Relaxed structures from a DFT study of WCl5 adsorbed on θ-TaN(0001), with a full layer of NH in the places of the next N

They can include metastable forms and reference structures, such as a clean host or a free molecule. Learned potentials proposed many of the starting structures, and made any amorphous part.

A slab (Cl5H12N48Ta48W, net moment 1.8 μB), relaxed in r2SCAN+rVV10 with the first 36 atoms held:
114
Lattice="10.1499 0 0 -5.0749 8.79 0 0 0 32" pbc="T T F"
Ta 0 0 5
Ta 5.075 0 5
Ta 2.537 1.465 5
Ta 7.612 1.465 5
Ta 0 2.93 5
Ta 5.075 2.93 5
Ta -2.537 4.395 5
Ta 2.537 4.395 5
Ta 0 5.86 5
Ta 5.075 5.86 5
Ta -2.537 7.325 5
Ta 2.537 7.325 5
N 3.383 0 6.44
N 8.458 0 6.44
N 0.846 1.465 6.44
N 5.921 1.465 6.44
N -1.692 2.93 6.44
N 3.383 2.93 6.44
N 0.846 4.395 6.44
N 5.921 4.395 6.44
N -1.692 5.86 6.44
N 3.383 5.86 6.44
N -4.229 7.325 6.44
N 0.846 7.325 6.44
Ta 0 0 7.88
Ta 5.075 0 7.88
Ta 2.537 1.465 7.88
Ta 7.612 1.465 7.88
Ta 0 2.93 7.88
Ta 5.075 2.93 7.88
Ta -2.537 4.395 7.88
Ta 2.537 4.395 7.88
Ta 0 5.86 7.88
Ta 5.075 5.86 7.88
Ta -2.537 7.325 7.88
Ta 2.537 7.325 7.88
N 3.384 0 9.314
N 8.458 -0.001 9.314
N 0.845 1.464 9.314
N 5.92 1.465 9.316
N 3.383 2.929 9.314
N 8.457 2.93 9.314
N 0.846 4.394 9.314
N 5.921 4.394 9.314
N -1.692 5.86 9.314
N 3.383 5.859 9.314
N -4.23 7.324 9.315
N 0.846 7.325 9.314
Ta 5.074 -0.001 10.77
Ta 2.536 1.464 10.771
Ta 7.613 1.463 10.768
Ta 0 2.929 10.769
Ta 5.073 2.929 10.769
Ta -2.537 4.396 10.77
Ta 2.537 4.394 10.769
Ta 0.001 5.86 10.767
Ta 5.074 5.859 10.77
Ta -2.538 7.325 10.768
Ta 2.538 7.323 10.771
Ta 5.074 8.789 10.769
N 3.382 0.006 12.174
N 0.848 1.465 12.173
N 5.917 1.459 12.169
N -1.693 2.935 12.173
N 3.381 2.923 12.173
N 0.844 4.394 12.167
N 5.926 4.396 12.175
N -1.695 5.854 12.168
N 3.382 5.863 12.175
N 0.852 7.327 12.173
N 5.92 7.322 12.169
N 3.379 8.784 12.172
Ta 5.084 0.014 13.646
Ta 7.608 1.446 13.63
Ta 2.529 1.463 13.645
Ta 0.005 2.944 13.638
Ta 5.061 2.917 13.637
Ta -2.524 4.417 13.648
Ta 2.519 4.393 13.637
Ta 0.014 5.849 13.63
Ta 5.084 5.869 13.64
Ta -2.554 7.33 13.632
Ta 2.54 7.318 13.646
Ta 5.082 8.773 13.637
N 8.464 0.015 14.861
N 0.823 1.461 14.86
N 5.934 1.487 14.854
N 3.389 2.941 14.862
N 8.442 2.914 14.85
N 0.846 4.4 14.852
N 5.916 4.372 14.854
N 3.392 5.84 14.866
N -1.673 5.889 14.851
N -4.228 7.324 14.857
N 0.832 7.328 14.864
N -1.683 8.778 14.867
H 8.449 0.08 15.873
H 0.777 1.479 15.873
H 5.985 1.541 15.867
H 8.406 2.828 15.861
H 3.433 2.964 15.874
H 5.924 4.346 15.869
H 0.823 4.415 15.867
H 3.4 5.82 15.88
H -1.642 5.967 15.861
H -4.193 7.315 15.869
H 0.777 7.292 15.878
H -1.662 8.737 15.88
Cl 0.004 3.041 17.822
Cl 6.736 5.7 17.809
Cl 7.003 2.518 18.192
Cl -0.269 6.215 18.219
W -1.708 4.368 18.585
Cl -1.729 4.354 20.794

A slab (Cl5H12N48Ta48W, net moment 5.5 μB), relaxed in r2SCAN+rVV10 with the first 36 atoms held:
114
Lattice="10.1499 0 0 -5.0749 8.79 0 0 0 32" pbc="T T F"
Ta 0 0 5
Ta 5.075 0 5
Ta 2.537 1.465 5
Ta 7.612 1.465 5
Ta 0 2.93 5
Ta 5.075 2.93 5
Ta -2.537 4.395 5
Ta 2.537 4.395 5
Ta 0 5.86 5
Ta 5.075 5.86 5
Ta -2.537 7.325 5
Ta 2.537 7.325 5
N 3.383 0 6.44
N 8.458 0 6.44
N 0.846 1.465 6.44
N 5.921 1.465 6.44
N -1.692 2.93 6.44
N 3.383 2.93 6.44
N 0.846 4.395 6.44
N 5.921 4.395 6.44
N -1.692 5.86 6.44
N 3.383 5.86 6.44
N -4.229 7.325 6.44
N 0.846 7.325 6.44
Ta 0 0 7.88
Ta 5.075 0 7.88
Ta 2.537 1.465 7.88
Ta 7.612 1.465 7.88
Ta 0 2.93 7.88
Ta 5.075 2.93 7.88
Ta -2.537 4.395 7.88
Ta 2.537 4.395 7.88
Ta 0 5.86 7.88
Ta 5.075 5.86 7.88
Ta -2.537 7.325 7.88
Ta 2.537 7.325 7.88
N 3.383 0 9.315
N 0.846 1.465 9.315
N 5.92 1.465 9.314
N 3.383 2.93 9.314
N 8.457 2.929 9.314
N 0.846 4.394 9.314
N 5.92 4.395 9.315
N -1.692 5.86 9.314
N 3.383 5.859 9.315
N -4.229 7.325 9.314
N 0.845 7.324 9.314
N 3.384 8.789 9.313
Ta -0.001 0 10.769
Ta 2.537 1.464 10.768
Ta 7.611 1.461 10.77
Ta -0.002 2.93 10.768
Ta 5.075 2.929 10.771
Ta -2.537 4.393 10.769
Ta 2.537 4.395 10.771
Ta -0.002 5.857 10.77
Ta 5.074 5.859 10.768
Ta -2.537 7.324 10.769
Ta 2.535 7.324 10.769
Ta 0.001 8.788 10.769
N 8.458 0.001 12.175
N 0.845 1.459 12.169
N 5.923 1.464 12.176
N 3.387 2.936 12.177
N 8.456 2.928 12.171
N 0.845 4.397 12.175
N 5.915 4.391 12.173
N -1.69 5.86 12.175
N 3.382 5.853 12.171
N -4.226 7.331 12.175
N 0.845 7.322 12.172
N -1.696 8.786 12.169
Ta 0.008 0.02 13.644
Ta 2.534 1.456 13.633
Ta 7.61 1.457 13.64
Ta -0.025 2.928 13.632
Ta 5.088 2.944 13.646
Ta 2.544 4.414 13.647
Ta 7.62 4.375 13.638
Ta 5.067 5.849 13.633
Ta -0.005 5.853 13.643
Ta -2.524 7.342 13.64
Ta 2.515 7.321 13.636
Ta 0.011 8.768 13.638
N 3.395 0.025 14.852
N 0.866 1.489 14.85
N 5.902 1.462 14.867
N 3.378 2.922 14.862
N 8.455 2.925 14.862
N 0.854 4.373 14.867
N 5.928 4.418 14.863
N -1.714 5.856 14.86
N 3.398 5.878 14.859
N 0.842 7.318 14.868
N 5.915 7.313 14.852
N 3.391 8.765 14.858
H 3.369 0.059 15.866
H 5.873 1.458 15.88
H 0.915 1.566 15.86
H -1.654 2.941 15.873
H 3.338 2.873 15.876
H 0.874 4.33 15.88
H 5.906 4.47 15.875
H -1.765 5.876 15.872
H 3.46 5.918 15.872
H 5.886 7.231 15.864
H 0.867 7.349 15.879
H 3.419 8.738 15.872
Cl 9.35 1.289 17.809
Cl -2.465 7.424 17.825
Cl 2.343 1.81 18.212
Cl 4.54 6.903 18.226
W -4.172 8.754 18.595
Cl -4.177 8.763 20.804

A slab (Cl5H12N48Ta48W, net moment 1.8 μB), relaxed in r2SCAN+rVV10 with the first 36 atoms held:
114
Lattice="10.1499 0 0 -5.0749 8.79 0 0 0 32" pbc="T T F"
Ta 0 0 5
Ta 5.075 0 5
Ta 2.537 1.465 5
Ta 7.612 1.465 5
Ta 0 2.93 5
Ta 5.075 2.93 5
Ta -2.537 4.395 5
Ta 2.537 4.395 5
Ta 0 5.86 5
Ta 5.075 5.86 5
Ta -2.537 7.325 5
Ta 2.537 7.325 5
N 3.383 0 6.44
N 8.458 0 6.44
N 0.846 1.465 6.44
N 5.921 1.465 6.44
N -1.692 2.93 6.44
N 3.383 2.93 6.44
N 0.846 4.395 6.44
N 5.921 4.395 6.44
N -1.692 5.86 6.44
N 3.383 5.86 6.44
N -4.229 7.325 6.44
N 0.846 7.325 6.44
Ta 0 0 7.88
Ta 5.075 0 7.88
Ta 2.537 1.465 7.88
Ta 7.612 1.465 7.88
Ta 0 2.93 7.88
Ta 5.075 2.93 7.88
Ta -2.537 4.395 7.88
Ta 2.537 4.395 7.88
Ta 0 5.86 7.88
Ta 5.075 5.86 7.88
Ta -2.537 7.325 7.88
Ta 2.537 7.325 7.88
N 3.383 0 9.315
N 8.458 -0.001 9.314
N 0.846 1.465 9.314
N 5.92 1.464 9.314
N 3.383 2.929 9.314
N 8.458 2.929 9.315
N 0.845 4.395 9.313
N 5.92 4.395 9.314
N -1.692 5.86 9.313
N 3.383 5.86 9.315
N -4.23 7.324 9.314
N 0.846 7.325 9.314
Ta 0 0 10.771
Ta 2.537 1.465 10.769
Ta 7.612 1.463 10.77
Ta 0 2.929 10.768
Ta 5.075 2.929 10.771
Ta 2.537 4.394 10.768
Ta 7.612 4.394 10.767
Ta -0.001 5.86 10.77
Ta 5.075 5.86 10.77
Ta -2.538 7.325 10.768
Ta 2.537 7.325 10.769
Ta 0 8.789 10.77
N 3.383 0 12.169
N 0.842 1.461 12.173
N 5.917 1.468 12.175
N 3.39 2.93 12.172
N 8.458 2.928 12.167
N 0.841 4.401 12.171
N 5.916 4.389 12.173
N -1.686 5.859 12.169
N 3.384 5.859 12.168
N 0.842 7.318 12.173
N 5.917 7.329 12.174
N 3.39 8.789 12.174
Ta 0.003 0.002 13.647
Ta 2.545 1.454 13.638
Ta 7.621 1.472 13.639
Ta -0.017 2.931 13.637
Ta 5.073 2.928 13.648
Ta 2.546 4.406 13.629
Ta 7.619 4.382 13.63
Ta -0.007 5.86 13.646
Ta 5.061 5.858 13.644
Ta -2.531 7.34 13.632
Ta 2.546 7.313 13.635
Ta -0.015 8.787 13.639
N 3.381 0.002 14.856
N 0.856 1.48 14.86
N 5.93 1.452 14.865
N 3.365 2.934 14.863
N 8.448 2.929 14.85
N 0.86 4.385 14.852
N 5.93 4.406 14.861
N -1.719 5.857 14.851
N 3.379 5.86 14.857
N -4.22 7.31 14.866
N 0.861 7.334 14.854
N 3.37 8.788 14.864
H 5.945 1.438 15.879
H 0.861 1.53 15.873
H -1.698 2.955 15.865
H 3.332 2.966 15.876
H 0.944 4.352 15.862
H 5.991 4.433 15.875
H 3.324 5.844 15.87
H -1.818 5.866 15.861
H -4.194 7.275 15.879
H 0.875 7.332 15.869
H -1.697 8.76 15.868
H 3.34 8.779 15.877
Cl -0.134 3.009 17.827
Cl -0.7 7.303 17.813
Cl -2.735 4.852 18.219
Cl 1.907 5.464 18.205
W -0.413 5.16 18.589
Cl -0.411 5.172 20.798

A slab (Cl5H12N48Ta48W, net moment 3.9 μB), relaxed in r2SCAN+rVV10 with the first 36 atoms held:
114
Lattice="10.1499 0 0 -5.0749 8.79 0 0 0 32" pbc="T T F"
Ta 0 0 5
Ta 5.075 0 5
Ta 2.537 1.465 5
Ta 7.612 1.465 5
Ta 0 2.93 5
Ta 5.075 2.93 5
Ta -2.537 4.395 5
Ta 2.537 4.395 5
Ta 0 5.86 5
Ta 5.075 5.86 5
Ta -2.537 7.325 5
Ta 2.537 7.325 5
N 3.383 0 6.44
N 8.458 0 6.44
N 0.846 1.465 6.44
N 5.921 1.465 6.44
N -1.692 2.93 6.44
N 3.383 2.93 6.44
N 0.846 4.395 6.44
N 5.921 4.395 6.44
N -1.692 5.86 6.44
N 3.383 5.86 6.44
N -4.229 7.325 6.44
N 0.846 7.325 6.44
Ta 0 0 7.88
Ta 5.075 0 7.88
Ta 2.537 1.465 7.88
Ta 7.612 1.465 7.88
Ta 0 2.93 7.88
Ta 5.075 2.93 7.88
Ta -2.537 4.395 7.88
Ta 2.537 4.395 7.88
Ta 0 5.86 7.88
Ta 5.075 5.86 7.88
Ta -2.537 7.325 7.88
Ta 2.537 7.325 7.88
N 8.458 0 9.314
N 0.846 1.464 9.315
N 5.92 1.464 9.314
N -1.691 2.93 9.315
N 3.382 2.929 9.315
N 0.845 4.395 9.315
N 5.92 4.394 9.313
N -1.691 5.86 9.315
N 3.383 5.859 9.314
N -4.229 7.325 9.314
N 0.845 7.325 9.314
N -1.692 8.789 9.316
Ta 5.074 -0.001 10.769
Ta 2.539 1.465 10.77
Ta 7.611 1.466 10.769
Ta 0 2.928 10.768
Ta 5.075 2.928 10.77
Ta 2.537 4.395 10.77
Ta 7.609 4.395 10.768
Ta 0.001 5.86 10.771
Ta 5.075 5.86 10.769
Ta -2.538 7.321 10.771
Ta 2.537 7.324 10.767
Ta 5.073 8.789 10.769
N 8.463 0.002 12.172
N 0.84 1.465 12.171
N 5.918 1.467 12.175
N 3.384 2.927 12.175
N 8.458 2.925 12.17
N 0.849 4.396 12.176
N 5.92 4.393 12.172
N -1.693 5.864 12.173
N 3.381 5.859 12.17
N 0.842 7.319 12.172
N 5.918 7.323 12.175
N -1.69 8.787 12.175
Ta 2.556 1.464 13.639
Ta 7.616 1.487 13.645
Ta -0.001 2.912 13.636
Ta 5.073 2.931 13.64
Ta 2.549 4.411 13.644
Ta 7.589 4.392 13.633
Ta 0.016 5.875 13.647
Ta 5.07 5.859 13.637
Ta -2.53 7.3 13.646
Ta 2.546 7.311 13.63
Ta -0.021 8.788 13.639
Ta 5.053 8.786 13.64
N 0.865 1.463 14.849
N 8.436 0.003 14.854
N 5.923 1.446 14.859
N 3.367 2.926 14.865
N -1.672 2.953 14.851
N 0.837 4.38 14.862
N 5.92 4.399 14.861
N -1.676 5.833 14.865
N 3.384 5.869 14.868
N -4.22 7.337 14.861
N 0.858 7.345 14.86
N -1.71 8.784 14.864
H 3.362 0.018 15.877
H 5.95 1.423 15.874
H 0.851 1.485 15.864
H 3.332 2.904 15.878
H -1.629 3.034 15.861
H 0.794 4.331 15.875
H 5.974 4.396 15.873
H -1.668 5.81 15.879
H 3.353 5.906 15.88
H -4.237 7.376 15.873
H 0.9 7.38 15.873
H 3.34 8.715 15.866
Cl 0.043 0.104 17.83
Cl 6.804 2.787 17.811
Cl -0.197 3.284 18.213
Cl 1.971 8.402 18.234
W 8.498 1.45 18.6
Cl 8.496 1.467 20.809

A slab (Cl5H12N48Ta48W, net moment 5.4 μB), relaxed in r2SCAN+rVV10 with the first 36 atoms held:
114
Lattice="10.1499 0 0 -5.0749 8.79 0 0 0 32" pbc="T T F"
Ta 0 0 5
Ta 5.075 0 5
Ta 2.537 1.465 5
Ta 7.612 1.465 5
Ta 0 2.93 5
Ta 5.075 2.93 5
Ta -2.537 4.395 5
Ta 2.537 4.395 5
Ta 0 5.86 5
Ta 5.075 5.86 5
Ta -2.537 7.325 5
Ta 2.537 7.325 5
N 3.383 0 6.44
N 8.458 0 6.44
N 0.846 1.465 6.44
N 5.921 1.465 6.44
N -1.692 2.93 6.44
N 3.383 2.93 6.44
N 0.846 4.395 6.44
N 5.921 4.395 6.44
N -1.692 5.86 6.44
N 3.383 5.86 6.44
N -4.229 7.325 6.44
N 0.846 7.325 6.44
Ta 0 0 7.88
Ta 5.075 0 7.88
Ta 2.537 1.465 7.88
Ta 7.612 1.465 7.88
Ta 0 2.93 7.88
Ta 5.075 2.93 7.88
Ta -2.537 4.395 7.88
Ta 2.537 4.395 7.88
Ta 0 5.86 7.88
Ta 5.075 5.86 7.88
Ta -2.537 7.325 7.88
Ta 2.537 7.325 7.88
N 0.844 1.461 9.307
N 5.923 1.468 9.303
N -1.699 2.941 9.327
N 3.38 2.933 9.307
N 0.839 4.396 9.306
N 5.934 4.395 9.327
N -1.699 5.848 9.331
N 3.381 5.856 9.307
N -4.225 7.32 9.306
N 0.842 7.327 9.311
N -1.688 8.788 9.311
N 3.387 8.789 9.307
Ta 5.082 0.012 10.759
Ta 2.536 1.464 10.756
Ta 7.624 1.462 10.757
Ta -0.004 2.92 10.76
Ta 5.067 2.939 10.757
Ta 2.522 4.395 10.756
Ta -0.005 5.869 10.769
Ta 5.068 5.852 10.76
Ta -2.527 7.325 10.769
Ta 2.537 7.324 10.756
Ta -5.067 8.777 10.756
Ta -2.538 4.395 10.895
N 8.506 2.842 12.143
N 5.821 4.393 12.143
N 3.391 0.002 12.167
N 0.843 1.46 12.162
N 5.934 1.487 12.173
N 3.376 2.935 12.159
N 0.818 4.396 12.177
N -1.643 5.944 12.17
N 3.381 5.855 12.162
N -4.214 7.301 12.177
N 0.844 7.333 12.167
N 3.391 8.786 12.159
Ta 5.096 0.036 13.618
Ta 7.664 1.446 13.608
Ta 2.536 1.47 13.606
Ta -0.012 2.875 13.613
Ta 5.032 2.965 13.608
Ta 2.503 4.397 13.612
Ta 5.033 5.822 13.613
Ta -0.006 5.929 13.64
Ta 2.542 7.326 13.606
Ta -2.474 7.355 13.64
Ta -5.056 8.761 13.612
N 3.404 0.045 14.848
N 0.85 1.447 14.84
N 5.975 1.559 14.814
N 3.357 2.937 14.835
N 0.744 4.395 14.809
N 3.365 5.855 14.84
N -4.178 7.236 14.81
N 0.874 7.365 14.848
N 3.402 8.771 14.835
N 8.492 2.843 15.007
N 5.829 4.381 15.007
N -1.578 6.056 15.154
H 8.401 0.016 15.846
H 6.003 1.607 15.83
H 8.738 2.289 15.84
H 3.425 2.888 15.846
H 5.227 4.316 15.841
Ta -2.518 4.428 15.823
H 0.674 4.373 15.821
H 5.988 7.165 15.821
H 3.345 0.057 15.859
H 0.863 1.52 15.852
H 3.422 5.902 15.852
H -1.235 6.651 15.905
H 0.913 7.32 15.859
Cl -0.719 4.248 17.703
Cl 6.578 5.894 17.705
Cl 7.748 1.335 18.108
Cl 4.9 2.978 18.104
W 7.125 3.546 18.367
Cl -2.531 4.392 20.425

A slab (H12N48Ta48, net moment 3.2 μB), relaxed in r2SCAN+rVV10 with the first 36 atoms held:
108
Lattice="10.1499 0 0 -5.0749 8.79 0 0 0 28" pbc="T T F"
Ta 0 0 5
Ta 5.075 0 5
Ta 2.537 1.465 5
Ta 7.612 1.465 5
Ta 0 2.93 5
Ta 5.075 2.93 5
Ta -2.537 4.395 5
Ta 2.537 4.395 5
Ta 0 5.86 5
Ta 5.075 5.86 5
Ta -2.537 7.325 5
Ta 2.537 7.325 5
N 3.383 0 6.44
N 8.458 0 6.44
N 0.846 1.465 6.44
N 5.921 1.465 6.44
N -1.692 2.93 6.44
N 3.383 2.93 6.44
N 0.846 4.395 6.44
N 5.921 4.395 6.44
N -1.692 5.86 6.44
N 3.383 5.86 6.44
N -4.229 7.325 6.44
N 0.846 7.325 6.44
Ta 0 0 7.88
Ta 5.075 0 7.88
Ta 2.537 1.465 7.88
Ta 7.612 1.465 7.88
Ta 0 2.93 7.88
Ta 5.075 2.93 7.88
Ta -2.537 4.395 7.88
Ta 2.537 4.395 7.88
Ta 0 5.86 7.88
Ta 5.075 5.86 7.88
Ta -2.537 7.325 7.88
Ta 2.537 7.325 7.88
N 3.383 0 9.315
N 8.458 0 9.313
N 0.845 1.465 9.314
N 5.92 1.464 9.314
N -1.692 2.93 9.315
N 3.383 2.93 9.313
N 0.845 4.395 9.314
N 5.921 4.394 9.313
N -1.692 5.86 9.314
N 3.383 5.86 9.315
N -4.229 7.325 9.313
N 0.846 7.325 9.314
Ta 2.536 1.464 10.77
Ta 7.612 1.464 10.769
Ta 0 2.929 10.77
Ta 5.074 2.929 10.77
Ta 2.537 4.394 10.77
Ta 7.612 4.394 10.77
Ta 0 5.86 10.77
Ta 5.075 5.859 10.77
Ta -2.538 7.324 10.77
Ta 2.537 7.324 10.769
Ta -0.001 8.789 10.769
Ta 5.074 8.789 10.77
N 8.461 -0.001 12.176
N 0.843 1.461 12.176
N 5.919 1.467 12.176
N 3.386 2.928 12.176
N 8.457 2.929 12.173
N 0.844 4.398 12.176
N 5.919 4.391 12.176
N -1.688 5.86 12.176
N 3.383 5.859 12.173
N 0.843 7.321 12.176
N 5.918 7.327 12.176
N -1.693 8.789 12.173
Ta 2.541 1.452 13.637
Ta 7.619 1.478 13.637
Ta -0.013 2.929 13.637
Ta 5.075 2.928 13.64
Ta 2.544 4.404 13.637
Ta 7.618 4.383 13.637
Ta 0.001 5.862 13.64
Ta 5.061 5.857 13.637
Ta -2.533 7.335 13.637
Ta 2.545 7.31 13.637
Ta -0.017 8.789 13.637
Ta 5.072 8.788 13.64
N 3.384 0 14.87
N 8.444 0 14.87
N 0.851 1.474 14.869
N 5.927 1.452 14.87
N -1.691 2.931 14.87
N 3.372 2.93 14.87
N 0.85 4.385 14.869
N 5.927 4.404 14.87
N -1.702 5.858 14.869
N 3.383 5.86 14.87
N -4.224 7.317 14.87
N 0.853 7.339 14.87
H 3.39 0.007 15.881
H 8.428 0.006 15.883
H 5.94 1.435 15.882
H 0.865 1.496 15.881
H -1.69 2.934 15.882
H 3.355 2.933 15.882
H 0.861 4.374 15.881
H 5.941 4.425 15.881
H -1.718 5.862 15.882
H 3.384 5.868 15.881
H -4.211 7.307 15.882
H 0.866 7.365 15.881

A slab (Cl5H12N48Ta48W, net moment 1.6 μB), relaxed in rev-vdW-DF2 with the first 36 atoms held:
114
Lattice="10.1844 0 0 -5.0922 8.8199 0 0 0 32.1088" pbc="T T F"
Ta 0 0 5.017
Ta 5.092 0 5.017
Ta 2.546 1.47 5.017
Ta 7.638 1.47 5.017
Ta 0 2.94 5.017
Ta 5.092 2.94 5.017
Ta -2.546 4.41 5.017
Ta 2.546 4.41 5.017
Ta 0 5.88 5.017
Ta 5.092 5.88 5.017
Ta -2.546 7.35 5.017
Ta 2.546 7.35 5.017
N 3.394 0 6.462
N 8.487 0 6.462
N 0.849 1.47 6.462
N 5.941 1.47 6.462
N -1.698 2.94 6.462
N 3.395 2.94 6.462
N 0.849 4.41 6.462
N 5.941 4.41 6.462
N -1.698 5.88 6.462
N 3.394 5.88 6.462
N -4.243 7.35 6.462
N 0.849 7.35 6.462
Ta 0 0 7.907
Ta 5.092 0 7.907
Ta 2.546 1.47 7.907
Ta 7.638 1.47 7.907
Ta 0 2.94 7.907
Ta 5.092 2.94 7.907
Ta -2.546 4.41 7.907
Ta 2.546 4.41 7.907
Ta 0 5.88 7.907
Ta 5.092 5.88 7.907
Ta -2.546 7.35 7.907
Ta 2.546 7.35 7.907
N 3.395 0 9.344
N 8.487 0 9.345
N 0.848 1.47 9.344
N 5.941 1.47 9.345
N -1.698 2.94 9.345
N 3.395 2.94 9.345
N 0.849 4.41 9.345
N 5.941 4.409 9.345
N -1.697 5.88 9.345
N 3.394 5.88 9.345
N -4.244 7.35 9.344
N 0.848 7.349 9.345
Ta -0.001 -0.001 10.806
Ta 2.546 1.469 10.805
Ta 7.638 1.469 10.807
Ta -0.001 2.939 10.806
Ta 5.092 2.939 10.807
Ta 2.545 4.409 10.807
Ta 7.637 4.409 10.806
Ta -0.001 5.879 10.807
Ta 5.091 5.879 10.805
Ta -2.546 7.349 10.805
Ta 2.546 7.349 10.806
Ta 0 8.819 10.806
N 3.396 0 12.212
N 8.489 -0.001 12.215
N 0.849 1.47 12.212
N 5.941 1.47 12.215
N -1.698 2.94 12.214
N 3.395 2.941 12.215
N 0.849 4.41 12.215
N 5.94 4.409 12.214
N -1.698 5.88 12.215
N 3.394 5.879 12.213
N 0.849 7.349 12.215
N -4.244 7.35 12.213
Ta 0.002 0.001 13.685
Ta 2.548 1.469 13.676
Ta 7.639 1.468 13.683
Ta -0.002 2.94 13.678
Ta 5.091 2.939 13.687
Ta 2.546 4.409 13.688
Ta 7.636 4.409 13.684
Ta -0.001 5.878 13.686
Ta 5.09 5.878 13.677
Ta 2.546 7.347 13.681
Ta -2.545 7.351 13.681
Ta 0.002 8.818 13.682
N 3.399 0.007 14.906
N 0.855 1.478 14.907
N 5.942 1.47 14.92
N -1.696 2.942 14.914
N 3.394 2.94 14.919
N 0.85 4.408 14.92
N 5.941 4.415 14.919
N -1.699 5.879 14.915
N 3.398 5.883 14.916
N 5.94 7.347 14.91
N 0.85 7.352 14.919
N 3.393 8.816 14.91
H 3.388 0.015 15.93
H 0.874 1.542 15.928
H 5.939 1.468 15.942
H -1.672 2.94 15.936
H 3.367 2.912 15.942
H 0.856 4.392 15.943
H 5.931 4.439 15.941
H -1.721 5.895 15.937
H 3.429 5.911 15.939
H 5.929 7.287 15.931
H 0.859 7.359 15.941
H 3.406 8.816 15.933
Cl 9.339 1.206 17.941
Cl -2.467 7.502 17.943
Cl 2.264 1.833 18.412
Cl 4.609 6.872 18.42
W -4.203 8.764 18.766
Cl -4.21 8.771 20.984

A slab (Cl5H12N48Ta48W, net moment 1.6 μB), relaxed in vdW-DF2 with the first 36 atoms held:
114
Lattice="10.427 0 0 -5.2135 9.03 0 0 0 32.8736" pbc="T T F"
Ta 0 0 5.137
Ta 5.214 0 5.137
Ta 2.606 1.505 5.137
Ta 7.82 1.505 5.137
Ta 0 3.01 5.137
Ta 5.214 3.01 5.137
Ta -2.606 4.515 5.137
Ta 2.606 4.515 5.137
Ta 0 6.02 5.137
Ta 5.213 6.02 5.137
Ta -2.606 7.525 5.137
Ta 2.606 7.525 5.137
N 3.475 0 6.616
N 8.689 0 6.616
N 0.869 1.505 6.616
N 6.083 1.505 6.616
N -1.738 3.01 6.616
N 3.475 3.01 6.616
N 0.869 4.515 6.616
N 6.083 4.515 6.616
N -1.738 6.02 6.616
N 3.475 6.02 6.616
N -4.345 7.525 6.616
N 0.869 7.525 6.616
Ta 0 0 8.095
Ta 5.214 0 8.095
Ta 2.606 1.505 8.095
Ta 7.82 1.505 8.095
Ta 0 3.01 8.095
Ta 5.214 3.01 8.095
Ta -2.606 4.515 8.095
Ta 2.606 4.515 8.095
Ta 0 6.02 8.095
Ta 5.213 6.02 8.095
Ta -2.606 7.525 8.095
Ta 2.606 7.525 8.095
N 3.476 -0.001 9.566
N 8.689 -0.001 9.566
N 0.869 1.505 9.566
N 6.082 1.505 9.567
N 3.476 3.01 9.566
N 8.688 3.01 9.566
N 0.869 4.515 9.566
N 6.082 4.514 9.566
N -1.738 6.019 9.566
N 3.475 6.019 9.566
N -4.345 7.525 9.566
N 0.869 7.524 9.566
Ta -0.001 -0.001 11.064
Ta 2.606 1.504 11.063
Ta 7.82 1.504 11.065
Ta -0.001 3.009 11.064
Ta 5.213 3.009 11.066
Ta 2.606 4.514 11.066
Ta 7.819 4.514 11.065
Ta -0.001 6.019 11.066
Ta 5.213 6.019 11.064
Ta -2.607 7.524 11.064
Ta 2.606 7.524 11.065
Ta 0 9.029 11.065
N 3.476 -0.001 12.502
N 0.869 1.505 12.503
N 6.082 1.504 12.507
N 3.475 3.01 12.506
N 8.688 3.01 12.505
N 0.869 4.515 12.507
N 6.081 4.513 12.506
N -1.739 6.019 12.506
N 3.475 6.019 12.505
N -4.345 7.525 12.503
N 0.869 7.523 12.506
N 3.476 9.029 12.505
Ta 0.001 0.001 14.012
Ta 2.608 1.503 14.005
Ta 7.82 1.503 14.012
Ta -0.004 3.01 14.006
Ta 5.212 3.008 14.017
Ta 2.606 4.514 14.017
Ta 7.818 4.513 14.013
Ta -0.002 6.018 14.015
Ta 5.211 6.017 14.005
Ta -2.606 7.526 14.008
Ta 2.606 7.522 14.01
Ta 0.002 9.027 14.011
N 3.479 0.005 15.243
N 0.874 1.513 15.242
N 6.08 7.521 15.243
N 3.474 9.025 15.247
N 6.083 1.504 15.257
N -1.737 3.011 15.251
N 3.473 3.009 15.257
N 0.869 4.512 15.257
N 6.082 4.52 15.256
N -1.741 6.02 15.253
N 3.478 6.023 15.253
N 0.869 7.526 15.257
H 3.471 0.01 16.261
H 6.082 1.502 16.275
H 0.887 1.572 16.257
H -1.717 3.006 16.268
H 3.447 2.984 16.275
H 0.875 4.495 16.275
H 6.072 4.542 16.274
H -1.761 6.035 16.27
H 3.507 6.046 16.271
H 0.879 7.532 16.274
H 6.071 7.464 16.258
H 3.482 9.025 16.265
Cl 9.563 1.278 18.351
Cl -2.558 7.702 18.363
Cl 2.315 1.897 18.847
Cl 4.684 7.077 18.818
W -4.323 9.002 19.203
Cl -4.341 8.993 21.461
